Computed values

formula & symmetry & case & theory & cleavage energy [J m⁻²] \\
\hline
Y2GeCl2 & R-3m & sheet, 1 layer & r²SCAN+D3(BJ) & 0.22 \\